S8Sc3Y5 [R-3m] was studied in r2SCAN, where its energy of formation equals -2.19 eV per atom.
Within r2SCAN+rVV10, C6H3Cl2OTl [C2] is found to have an energy of formation of -0.21 eV per atom.
AgCa2Ge3 [Fddd] was studied in r2SCAN, where its energy of formation equals -0.54 eV per atom.
Within r2SCAN, NbPtRh [Cmcm] is found to have an energy of formation of -0.64 eV per atom.
La6Si2SbTe3 [C2/m] was studied in r2SCAN+rVV10, where its energy of formation equals -1.50 eV per atom.
SSeY [Immm] was studied in r2SCAN, where its energy of formation equals -1.93 eV per atom.
CuGa2Ni9 [P4/mmm] was studied in r2SCAN, where its energy of formation equals -0.16 eV per atom.
Cs3Nd2ScTe6 [C2/m] was studied in r2SCAN+rVV10, where its energy of formation equals -1.61 eV per atom.
CNi2W4 [Fd-3m] was studied in r2SCAN, where its energy of formation equals -0.07 eV per atom.
Pd3ScZr [C2/m] was studied in r2SCAN, where its energy of formation equals -0.77 eV per atom.
Within r2SCAN+rVV10, PdSCl2 [P-1] is found to have an energy of formation of -0.53 eV per atom.
Within r2SCAN, TiPd5Pt6 [Immm] is found to have an energy of formation of -0.34 eV per atom.
Within r2SCAN, Li5Cr2N5 [P-1] is found to have an energy of formation of -0.69 eV per atom.
PdAs2 [C2/c] was studied in r2SCAN, where its energy of formation equals -0.33 eV per atom.
BRh5Si2 [Pbam] was studied in r2SCAN, where its energy of formation equals -0.62 eV per atom.
Within r2SCAN, Ga3Mg3Sn [P63/m] is found to have an energy of formation of -0.05 eV per atom.